Computed values

crystal; space group; case; method; result
antiperovskite Ca3SnO; No. 221; [001], [110] shear strain component = +1.2%; GGA-PBEsol; "mean nearest-neighbour distance 2.581 Å; shortest Sn–neighbor distance in the first coordination shell 3.360 Å; distance from Sn to its farthest first-shell neighbor 3.389 Å"
Ti2Nb3CrN6; No. 156; -; r²SCAN; "DOS within ~0.4 eV of EF 0.381 states/eV per atom; spin polarization near EF -5.76 %; maximum local spin moment 2.576 μ_B"